DFT results

BePbS2 (C2/m, No. 12); GW (G₀W₀@r²SCAN); computed smallest direct gap: 1.567 eV
YAl2N3 (Cmc2_1, No. 36); r2SCAN meta-GGA; volume: 12.4 Å³ per atom
SrCdH2O2F2 (Pm, No. 6); DFT (PBEsol); bulk modulus: 69 GPa
TaTiCN (Pmn21); MACE-MPA-0 (machine-learned potential); formation energy: -1.05 eV per atom
CaO, -2% biaxial strain in the (110) plane; DFT-LDA; computed band gap: 3.40 eV [measured: unstrained CaO (rocksalt, Fm-3m): band gap 6.9 eV]
Ni3CuSn2 (P6/mmm, No. 191); r2SCAN meta-GGA; density of states within about 0.2 eV of the Fermi level: 0.482 states/eV per atom; Drude plasma energy (mean over directions): 4.626 eV; Drude plasma energy (in the basal plane): 3.189 eV; Drude plasma energy (along c): 6.622 eV; resistivity times mean free path, ρλ (mean over directions): 15.67 10⁻¹⁶ Ω m²; resistivity times mean free path, ρλ (in the basal plane): 27.15 10⁻¹⁶ Ω m²
ordered Cs0.5K0.5MgSb0.25As0.75 (I4mm, No. 107), -0.75% biaxial strain in the (001) plane; DFT (PBEsol); energy relative to the unstrained cell: 0.548 meV/atom; mean in-plane stress, positive in tension: -0.393 GPa
MgY2N (P6_3/mmc, No. 194); DFT-LDA; density of states within about 0.2 eV of the Fermi level: 1.065 states/eV per atom